Computed values

LaYO3 (100) (Pnma) on VN (100) (Fm-3m) by r2SCAN+rVV10 (remark: an idealized interface; this method failed its lab check) → inverse areal capacitance of the interface with ions free to relax 0.1 m²/F, EOT increase with ions allowed to relax 0.0 Å
SiO2 (01-11) (P3221) on Ta (100) (Im-3m) by r2SCAN+rVV10 (remark: carriers leaked into the film; an idealized interface; this method failed its lab check) → inverse areal capacitance of the interface with ions free to relax -1.0 m²/F, EOT increase with ions allowed to relax -0.3 Å
R-3m YOF(01-12) on Im-3m Mo(111) by r2SCAN+rVV10 (remark: an idealized interface; this method failed its lab check) → inverse areal capacitance of the interface with ions free to relax -1.2 m²/F, EOT increase with ions allowed to relax -0.4 Å
GeO2 (10-10) (P3121) on Pd (111) (Fm-3m) by r2SCAN+rVV10 (remark: an idealized interface; this method failed its lab check) → inverse areal capacitance of the interface with ions free to relax -1.1 m²/F, EOT increase with ions allowed to relax -0.4 Å
HfO2 (001) (P42/nmc) on Ni (100) (Fm-3m) by r2SCAN+rVV10 (remark: an idealized interface; this method failed its lab check) → inverse areal capacitance of the interface with ions free to relax 1.1 m²/F, EOT increase with ions allowed to relax 0.4 Å
Pnma YScO3(100) on Fm-3m Pt(110) by r2SCAN+rVV10 (remark: an idealized interface; this method failed its lab check) → inverse areal capacitance of the interface with ions free to relax 0.6 m²/F, EOT increase with ions allowed to relax 0.2 Å
a-SiO2 on 4H-SiC (11-20), slab 3 of 3 by r2SCAN+rVV10 (remark: an idealized interface; not checked against measurements) → inverse areal capacitance of the interface with ions free to relax 3.8 m²/F, EOT increase with ions allowed to relax 1.3 Å
LaOCl (001) (P4/nmm) on RuAl (100) (Pm-3m) by r2SCAN+rVV10 (remark: an idealized interface; this method failed its lab check) → inverse areal capacitance of the interface with ions free to relax -0.9 m²/F, EOT increase with ions allowed to relax -0.3 Å
C (100) (Fd-3m) on Ir (100) (Fm-3m), which rearranged by r2SCAN+rVV10 (remark: an idealized interface; this method failed its lab check) → inverse areal capacitance of the interface with ions free to relax -2.4 m²/F, EOT increase with ions allowed to relax -0.8 Å
YOF (01-12) (R-3m) on Ag (111) (Fm-3m) by r2SCAN+rVV10 (remark: an idealized interface; this method failed its lab check) → inverse areal capacitance of the interface with ions free to relax 1.2 m²/F, EOT increase with ions allowed to relax 0.4 Å
ZnGa2O4 (100) (Fd-3m) on Mo2N (001) (I41/amd) by r2SCAN+rVV10 (remark: an idealized interface; this method failed its lab check) → inverse areal capacitance of the interface with ions free to relax -0.1 m²/F, EOT increase with ions allowed to relax 0.0 Å
Si2N2O (010) (Cmc21) on Ni (111) (Fm-3m) by r2SCAN+rVV10 (remark: an idealized interface; this method failed its lab check) → inverse areal capacitance of the interface with ions free to relax -1.7 m²/F, EOT increase with ions allowed to relax -0.6 Å